First-principles data

When post-perovskite CaSnO<sub>3</sub> is calculated with HSE06 hybrid DFT, the calculated energy gap is 4.33 eV. As measured, CaSnO3 (perovskite, Pnma) has an optical gap of 4.44 eV. We ran r2SCAN meta-GGA on TaCr in P6<sub>3</sub>/mmc and found that its (ρλ)_max (worst transport axis) is 22.9 ×10⁻¹⁶ Ω m² and its current spin polarization is 0.0 %. When HfZrRuRh in F-43m is calculated with r2SCAN meta-GGA, the elastic tensor component C<sub>11</sub> is 219 GPa, the elastic tensor component C<sub>12</sub> is 176 GPa and the elastic tensor component C<sub>44</sub> is 64.2 GPa. When Sr<sub>2</sub>CaPd<sub>4</sub>As<sub>3</sub> in P-4m2 is calculated with r2SCAN meta-GGA, the volume is 21.1 Å³/atom.